Computed values

We ran DFT (r2SCAN) on a Zn atom (with a share of the trapped electrons; neighbours O at 1.89, 1.94 and 2.10 Å; nearest metal Zn at 2.44 Å; 2.51 Å from the defect) at interstitial H (charge -1; as a hydroxyl; nearest metals Zn at 2.5 Å, Ga at 2.7 Å, Zn at 2.7 Å, In at 2.9 Å and In at 2.9 Å) in a-In–Ga–Zn–O with cation ratio In:Ga:Zn = 2:1:3 (remark: a learned potential made the glass; it may ionize in a larger cell; metals trap two of the electrons, and in HSE06 such forms are almost never as stable as charge +1; includes a lasting rearrangement of the glass) and found that its gain ΔNs in sphere-integrated s-state occupation, referenced to the same atom in the defect-free system is 0.08.

When an ordered monolayer of the thiol C4H10S (R-SH → RS* + ½ H2, R = butyl) on pristine Ru(10-10) (3.49 molecules per square nanometre, with 2 in the computational cell) is calculated with optB88-vdW on rev-vdW-DF2 geometries (remark: this kind of calculation missed its lab check; such changes were mostly too negative; noisy by about 0.05 eV), the change in work function after coating (Δφ) is -1.32 eV.

We ran RPBE on a lone Co adatom on 1.5% biaxially compressed Au(111) (remark: not checked against measurements) and found that its hopping barrier along the easiest diffusion direction is 0.070 eV.

When the reaction SiCl4* → SiCl3* + Cl* on Si-terminated tetragonal WSi2(112) precovered with 8.0 Cl per nm² (1.24 nm² cell) is calculated with harmonic transition-state theory on rev-vdW-DF2 (remark: this method missed its lab check on clean surfaces' barriers; the layer has a lower arrangement that the search missed; the barrier may be too high, as the path starts above the reactants' lowest state; the surface itself rearranges; the layer rearranges into a higher form than its reference, and a lower one may exist; may include a further rebuilding of the surface; may be too fast, as any rise to the separated fragments isn't counted), the base-10 logarithm of the reaction probability per incident gas molecule at 300 °C, if not blocked by the layer is -27.2.

When the ligand transfer O* + SOBr2 → O-SOBr* + Br*, which hands Br to a top Si atom (originally bonded to 4 O) on amorphous SiO2 with 1.4 free OH per nm² (1.45 nm² cell) is calculated with r2SCAN+rVV10 (remark: not checked against measurements; a lower path may exist; one patch of a glass that a learned potential made; the barrier may be largely the molecule's release from another site; the site is in a strained three-membered ring; the surface is metastable, as it has a lower form), the forward activation barrier starting from the adsorbed reactant is 1.72 eV, the energy of the TS referenced to the separated reactants is 0.92 eV, the Eb,rev is 1.99 eV and the overall barrier height, max(Ej − Ei) for state j after state i is 1.72 eV.

When magnesium-doped zinc blende ZnS, 50 at.% on the cation sublattice (σ = 0, single SQS configuration, Zn24Mg24S48) is calculated with HSE06 on r2SCAN+rVV10 geometries (remark: not checked against measurements), the valence band edge relative to the wurtzite VBM, with levels aligned at the anions is -0.01 eV and the conduction band edge position relative to the wurtzite conduction band edge, aligned at the anions is -0.07 eV.

When Mg at the Σ9 (221)[1-10] symmetric tilt grain boundary in bcc Mo (substituting for Mo, 3.36 solute atoms per nm²) is calculated with DFT (r2SCAN), the shortest magnesium-molybdenum distance is 2.81 Å, the Bader charge of the Mg solute is 1.56 e and the change in grain boundary normal expansion with respect to the clean boundary is 0.09 Å.

We ran HSE06 ΔSCF on r2SCAN+rVV10 geometries on a Cl atom (bonded to Zr, and to Ti of the surface; one of 3 alike) of intact adsorbed ZrCl4 on OH-terminated anatase TiO2(001) (4.7 terminal OH nm⁻²) (surface coverage 0.78 nm⁻²) (remark: not checked against measurements; the real surface's full reconstruction is left out) and found that its EB(Cl 2p3/2) − EB(Cl 2p3/2, Cl bonded to Zr in ZrCl4 gas) is -1.88 eV.

We ran RPBE//r2SCAN+rVV10 on the reaction Ga* + 3 F* + 3 Htfac(g) → Ga vacancy + Ga(tfac)3(g) + 3 HF(g) (tfac = trifluoroacetylacetonate) at a top Ga atom (originally bonded to 3 F and 2 O) on fluorinated β-Ga2O3 (010) surface with an F coverage of 11.6 nm⁻² (in-plane supercell area: 1.37 nm2) (remark: r2SCAN+rVV10 missed its lab check on which materials etch; the surface is metastable, as it has a lower form) and found that its ΔE_overall per atom removed is 2.03 eV.

When atomic S on the Si/Ti-terminated Ti5Si3(0001) surface (2.1 S atoms/nm², most stable site) is calculated with rev-vdW-DF2, the maximum relaxation distance of any host atom is 0.16 Å and the E_strain(host) is 0.26 eV.

When the Sc_Ga–Li_Ga center in hexagonal gallium nitride (charge -1, spin 1/2, about C1 symmetry, nucleus: Li with 4 N at 1.95 to 2.36 Å, part of the defect, 2.36 Å from the atom with the most spin) is calculated with r2SCAN on HSE06 geometries, the isotropic HFCC of ⁷Li is -7.64 MHz, the lithium-7 axial hyperfine parameter (A∥ − a_iso)/2 is 2.45 MHz, the quadrupole coupling constant χ(⁷Li) is -0.36 MHz and the local spin population from Voronoi analysis is 0.018 electrons.

We ran hybrid DFT (HSE06) on the Y_La–N_O center in A-lanthanum oxide (charge 0, spin 1/2, on the O site with 6 La at a mean 2.73 Å, about Cs symmetry, nucleus: La with 6 O at 2.35 to 2.73 Å and 1 N at 2.87 Å, 2.87 Å from the atom with the most spin) (remark: the isotropic part lacks core polarization) and found that its smallest-magnitude principal value of the ¹³⁹La hyperfine tensor is -7.45 MHz, its ¹³⁹La A-tensor principal component (intermediate in magnitude) is -14.4 MHz and its largest-magnitude principal value of the ¹³⁹La hyperfine tensor is -17.2 MHz.